Task: estimate the r²SCAN result for the 13 O atoms (those within 4 Å of the defect) at an O vacancy (charge 0; the missing O was bonded to 3 In and 1 Ga; nearest metals In at 1.7 Å, In at 2.0 Å, Ga at 2.4 Å, In at 2.7 Å and In at 3.6 Å) in amorphous oxide of In and Ga in the atomic ratio 3:1 (remark: not checked against measurements; a learned potential made the glass).
Answer: mean initial-state ΔEB(O 1s) relative to the same atoms with no defect 0.02 eV